Cu (Fm-3m), Ir-O pair (Ir on Cu's site and interstitial O), 108-site supercell, 2.08 Å apart, sharing 4 host neighbours, O beside 5 Cu by r2SCAN meta-GGA -> minimum O-Cu distance 1.92 Å